First-principles data

At the PBEsol level, InAl<sub>3</sub>P<sub>2</sub>Sb<sub>2</sub> (Cm, No. 8) (remark: doubtful: it includes the strain energy of another functional's geometry) shows an energy of mixing from In2PSb and Al2PSb in the Cm structure of 10.51 meV/atom.